Simulation summary

| Formula | Space group | Method | Computed energy gap [eV] |
|---|---|---|---|
| Sr₂CuO₂Br₂ | I4/mmm | DFT (r2SCAN) | 0.6 |